First-principles data

According to r2SCAN meta-GGA, the (10-10) surface of Ba2MgF6 in P-3m1 (19.9 Å film) has an E_vac − E_VBM of 6.12 eV.